compound  space group  system  functional  result
RbGa₃O₅  #19  Hᵢ defect  the study of a defect (r²SCAN, against HSE06's band edges)  E_form (mid-gap Fermi level, growth conditions favoring the defect) -0.30 eV
copper(I) tetrabromoaluminate (CuAlBr₄)  #62  Se(Br) defect  the study of a defect (r²SCAN+rVV10, against HSE06's band edges)  E_form (mid-gap Fermi level, growth conditions favoring the defect) 1.09 eV
Cu₂Al₂Te₃Se  #31  Hᵢ defect  the study of a defect (r²SCAN+rVV10, against HSE06's band edges)  E_form (mid-gap Fermi level, growth conditions favoring the defect) 1.23 eV
RbLiBa₂Hg₂Se₂S₂F₂  #12  V(S) defect  the study of a defect (r²SCAN+rVV10, against HSE06's band edges)  E_form (mid-gap Fermi level, growth conditions favoring the defect) 1.20 eV
cubic lanthanum oxide  -  Fᵢ defect  the study of a defect (r²SCAN, against HSE06's band edges)  E_form (mid-gap Fermi level, growth conditions favoring the defect) -0.41 eV; formation energy of interstitial F at mid-gap, referenced to elemental F -4.23 eV
forsterite (magnesium orthosilicate)  #62  Clᵢ defect  the study of a defect (r²SCAN, against HSE06's band edges)  E_form (mid-gap Fermi level, growth conditions favoring the defect) 5.04 eV; formation energy of interstitial Cl at mid-gap, referenced to elemental Cl 3.84 eV
ZnGaAlO₄  #74  Auᵢ defect  the study of a defect (r²SCAN, against HSE06's band edges)  E_form (mid-gap Fermi level, growth conditions favoring the defect) 5.70 eV; formation energy of interstitial Au at mid-gap, referenced to elemental Au 5.70 eV
beryllium telluride (BeTe)  #186  Hᵢ defect  the study of a defect (r²SCAN+rVV10, against HSE06's band edges)  E_form (mid-gap Fermi level, growth conditions favoring the defect) 1.69 eV
GaAl₅Sb₄As₂  #115  Hᵢ defect  the study of a defect (r²SCAN+rVV10, against HSE06's band edges)  E_form (mid-gap Fermi level, growth conditions favoring the defect) 1.50 eV
cadmium diarsenide (CdAs₂)  #98  Hᵢ defect  the study of a defect (r²SCAN+rVV10, against HSE06's band edges)  E_form (mid-gap Fermi level, growth conditions favoring the defect) 1.22 eV
CuHg₂Be₂GaTe₆  #4  Hᵢ defect  the study of a defect (r²SCAN+rVV10, against HSE06's band edges)  E_form (mid-gap Fermi level, growth conditions favoring the defect) 1.43 eV
Zn2GaPN4  P21  Cu on Ga's site  the study of a defect (r²SCAN, against HSE06's band edges)  E_form (mid-gap Fermi level, growth conditions favoring the defect) 3.11 eV